When an O atom (bonded to 1 In, 1 Ga and 2 Zn at 1.92 to 2.26 Å) in InGaZnO4 in the amorphous state (defect-free, quenched sample 7) is calculated with r²SCAN with semicore states (remark: such values missed their lab check; a learned potential made the glass), the quadrupole coupling C_Q of ¹⁷O is -1.32 MHz.